Calculated properties

Crystal  Symmetry  Method  Theoretical VBM–CBM gap [eV]
monoclinic ZrNpBa2O6  #12  HSE06  3.74
orthorhombic FrClF4  #71  r2SCAN  4.05
monoclinic Pd5Se4  #14  HSE06  0.00
tetragonal AuCs4SF  #107  HSE06  2.44